Computed values

Formula  Case  Functional  Remark  Result
gaseous Si(CH3)3(OCH(CH2N(CH3)2)(CH3))  -  PBE0-D3(BJ)  -  dipole moment 1.58 D; HOMO energy -6.34 eV; calculated HOMO-LUMO gap 6.09 eV; zero-point energy 744.0 kJ/mol; standard entropy at 298 K 523 J/(mol K)
TiCl4 + SiH3 → TiCl3 + SiH3Cl (abstraction, gas phase)  -  CCSD(T)//ωB97X-D3(BJ)  the same calculation in ωB97M-V missed its lab check on transition metals' reaction enthalpies  reaction enthalpy at 298 K -80.9 kJ/mol
rutile TiO2  (110) film at -0.5% biaxial strain, space group Imma, the ideal rutile cell's axes a ≤ b, single domain at 0 K and fixed strain  r²SCAN+rVV10 with PBEsol's Born charges and ε∞  this method missed its lab check; its symmetry isn't settled; undoped rutile TiO2 comes out much too soft  permittivity between fields of ±1 MV/cm (normal to the film) 211; polarization induced by 1 MV/cm (normal to the film) 18.60 μC/cm²; energy density stored at 1 MV/cm (normal to the film) 7.56 J/cm³
OH-covered Cu2O(100) (5.6 bridging OH per nm²), a model for native Cu oxide  reaction Ru(PhEt)(Et-chd) → Ru(PhEt)* + Et-chd (Ru(PhEt)(Et-chd) = (1-ethyl-1,4-cyclohexadiene)(ethylbenzene)ruthenium), 1.43 nm² cell  optB88-vdW//r²SCAN+rVV10  r2SCAN+rVV10 missed its lab check on barriers; a higher saddle may lie on the way; a lower path may exist  transition-state energy (relative to the separated reactants) 1.17 eV
amorphous Si3N4 with 4.3 NH2 and 4.3 NH per 100 Å² of surface  bis(cyclopentadienyl)ruthenium adsorbed on a full inhibitor layer of acetylacetone (enol) (bound by Hacac + NH2* → C5H7O2* + NH3; 3.4 per nm²), less one molecule per cell,, 1.16 nm² cell  ωB97M-V//r²SCAN+rVV10  not checked against measurements; one patch of a glass that a learned potential made; the slab has a lower form  molecular adsorption energy (negative if bound) -0.81 eV
SiO2 (amorphous, 4.1 surface OH per nm²)  C atom (in a molecule with no bond to the surface; bonded to 2 H and 2 C; one of 2 alike) of intact adsorbed tricarbonyl(1,3-cyclohexadiene)ruthenium, coverage 0.69 per nm²  r²SCAN ΔSCF on r²SCAN+rVV10 geometries  its lab check passed, but had no case like this; one small patch, and a learned potential made the glass; the surface is metastable, as it has a lower form  core-level C 1s binding energy (from the vacuum level of the adsorbate-free surface, calibrated to one measured line) 290.13 eV
amorphous In-Ga-Zn-O (In:Ga:Zn = 5:1:6)  Zn atom (bonded to 4 O; 3.35 Å from the defect) at an O vacancy (charge +2; the missing O was bonded to 3 In; nearest metals In at 2.3 Å, In at 2.5 Å, In at 3.0 Å, In at 3.2 Å and In at 3.3 Å)  HSE06 on r²SCAN geometries  such values missed their lab check; a learned potential made the glass; includes a lasting rearrangement of the glass  quadrupole coupling C_Q of ⁶⁷Zn 20.3 MHz
additional ruthenium atom in the amorphous Al3O3N matrix  charge +3, Fermi level at mid-gap, mean over cells' lowest sites  DD-PBE0 on r²SCAN geometries  not checked against measurements; a learned potential made the glass  solution energy (against a free Ru atom) -1.49 eV
reaction MoO2Cl2* + Si* → MoO2Cl* + SiCl* on Si-terminated tetragonal MoSi2(112) precovered with 16.9 Si per nm²  1.24 nm² cell  harmonic transition-state theory on rev-vdW-DF2  this method missed its lab check on clean surfaces' barriers; the surface itself rearranges; the layer rearranges into a lower form than its reference; the layer has a lower arrangement that the search missed; the barrier may be too low, as DFT didn't follow the whole path; DFT didn't follow the whole path; may be too fast, as any rise to the separated fragments isn't counted  log10 of the forward rate constant in s⁻¹ (200 °C, per site at unit coverages) 10.0; log10 of the forward rate constant in s⁻¹ (300 °C, per site at unit coverages) 10.3; log10 of the forward rate constant in s⁻¹ (400 °C, per site at unit coverages) 10.5
CO(ads) → C(ads) + O(ads) on Mo(321)  -  r²SCAN+rVV10//rev-vdW-DF2  the same calculation in rev-vdW-DF2 missed its lab check  activation barrier from the adsorbed reactant 0.56 eV; energy of the transition state relative to the gas-phase reactant -1.86 eV
a-HfO2 with an OH site density of 6.7 sites/nm²  reaction O-H* + Ru(EtCp)2 → O-Ru(EtCp)* + EtCpH (Ru(EtCp)2 = bis(ethylcyclopentadienyl)ruthenium) at a full inhibitor layer of (dimethylamino)trimethylsilane (bound by SiMe3(NMe2) + H* → SiC3H9* + C2H7N; 2.5 per nm²), 1.19 nm² cell, gas at 10 Pa  transition-state theory on r²SCAN+rVV10  not checked against measurements; an unconfirmed saddle; one patch of a glass that a learned potential made; with estimated vibrations  log10 of the net rate per site in s⁻¹, ignoring competing reactions (150 °C) -28.7; log10 of the net rate per site in s⁻¹, ignoring competing reactions (250 °C) -23.6; log10 of the net rate per site in s⁻¹, ignoring competing reactions (350 °C) -20.1
CH3C(C)O(ads) on Ni(111)  -  rev-vdW-DF2  -  net Bader charge on the adsorbate -0.61 e; work function change on adsorption (one adsorbate per 0.85 nm²) -0.67 eV; highest harmonic wavenumber of the adsorbate 3052 cm-1
the gas-phase dissociative ionization e⁻ + C3H6 → allyl⁺ + H + 2 e⁻  parent molecule: propene, allyl: allyl radical  PBE0-D3(BJ)//ωB97X-D3(BJ)  -  thermochemical threshold energy at 0 K 11.71 eV
gaseous InCl3(PH3)  name: trichloro(phosphine)indium  binary-encounter-Bethe (BEB) theory on Hartree-Fock orbitals with an ωB97M-V threshold  not checked against measurements  electron-impact ionization rate coefficient (Maxwellian electrons, kT = 2 eV) 2.9e-16 m³/s; electron-impact ionization rate coefficient (Maxwellian electrons, kT = 3 eV) 2.9e-15 m³/s; electron-impact ionization rate coefficient (Maxwellian electrons, kT = 5 eV) 2.1e-14 m³/s; electron-impact ionization rate coefficient (Maxwellian electrons, kT = 10 eV) 1.2e-13 m³/s
4H-SiC(0001):H (one Si–H bond per topmost Si)  reaction Si-H* + SiMe3(NMe2) → Si-SiMe3* + HNMe2 (SiMe3(NMe2) = (dimethylamino)trimethylsilane), 0.98 nm² cell  optB88-vdW//r²SCAN+rVV10  not checked against measurements; on the hexagonally stacked one of this polytype's two terraces  reaction energy (from the separated reactants to the adsorbed products) 0.33 eV; reaction energy (from the separated reactants to the separated products) 0.73 eV; desorption energy of the gaseous product 0.40 eV
N occupying the oxygen site in a-InGaZnO4  -  r2SCAN  a learned potential made the glass; not checked against measurements, and a related check on crystals missed; a single hole may be bound too weakly  standard deviation over sites of the effective correlation energy U 0.48 eV